Simulation summary

Q: What does r2SCAN on HSE06 geometries give for the Ge_Al–Zr_Al center in sapphire (Al2O3) (charge -1, spin 1/2, about C3 symmetry, nucleus: Al with 6 O at 1.79 to 1.99 Å, 2.99 Å from the atom with the most spin, mean of 3 alike) (remark: the isotropic part lacks core polarization)?
A: The ²⁷Al Fermi contact coupling A_iso is 4.27 MHz and the ²⁷Al anisotropic hyperfine constant b (A∥ = a + 2b) is 0.41 MHz.

Task: estimate the DD-PBE0 on HSE06 geometries result for a Ca_Al center in wurtzite AlN in P63mc, No. 186 (charge 0, spin 1/2, about Cs symmetry, nucleus: Al with 4 N at 1.86 to 1.94 Å, 1.94 Å from the atom with the most spin) (remark: the isotropic part lacks core polarization).
Answer: ²⁷Al Fermi contact coupling A_iso -21.4 MHz and ²⁷Al anisotropic hyperfine constant b (A∥ = a + 2b) 0.93 MHz

Task: estimate the hybrid DFT (HSE06) result for the Al_Zr–H_i center in monoclinic ZrO2 (charge -1, spin 1/2, about C1 symmetry, nucleus: Al with 6 O at 1.88 to 2.10 Å, part of the defect, 4.25 Å from the atom with the most spin) (remark: this charge is never the stable one; the isotropic part lacks core polarization).
Answer: ²⁷Al Fermi contact coupling A_iso 0.32 MHz and ²⁷Al anisotropic hyperfine constant b (A∥ = a + 2b) 0.13 MHz

Q: What does hybrid DFT (HSE06) give for the Al_Hf–Ta_Hf center in HfZrO4 in Pc, No. 7 (polar orthorhombic phase, Hf and Zr in alternate (001) planes, charge +1, spin 1/2, about C1 symmetry, nucleus: Al with 6 O at 1.91 to 1.98 Å, part of the defect, 1.95 Å from the atom with the most spin) (remark: the isotropic part lacks core polarization)?
A: The ²⁷Al Fermi contact coupling A_iso is -26.5 MHz and the ²⁷Al anisotropic hyperfine constant b (A∥ = a + 2b) is 0.94 MHz.